ErSiH (space group Cmcm, orthorhombic) by r2SCAN => volume 14.3 Å3/atom